Simulation summary

r²SCAN+SOC gives Au2AgCuIn (R3m) (remark: doubtful: it includes the strain energy of another functional's geometry) a formation energy from the elements of 0.1 eV per atom.